First-principles data

At the RPBE-D3//r2SCAN+rVV10 level, Ti(NMe2)4 adsorbed on Ge(100)-(2×1), with one Cl on each dimer atom (coverage 0.78 per nm², intact) (remark: not checked against measurements; the gap nearly closes, so it's sensitive to the cell and method; at best metastable, as a reacted form is lower in r2SCAN+rVV10) shows an electronic adsorption energy ΔE_ads, exothermic negative of -0.58 eV.
According to r2SCAN+rVV10//rev-vdW-DF2, SiO on W(110) (remark: the same calculation in rev-vdW-DF2 missed its lab check on binding energies) has a harmonic ΔG_ads at 200 °C, 10 Pa of -2.70 eV, a harmonic ΔG_ads at 300 °C, 10 Pa of -2.45 eV and a harmonic ΔG_ads at 400 °C, 10 Pa of -2.21 eV.